First-principles data

| compound | space group | case | theory | energy relative to the unstrained structure [meV per atom] | axial stress under uniaxial loading (tensile positive) [GPa] |
|---|---|---|---|---|---|
| Sr$_2$NbTiO$_6$ | P4/mmm, No. 123 | uniaxially strained by +2% along [001], zero transverse strain | PET-OMAD-S (machine-learned potential) | 4.899 | 6.134 |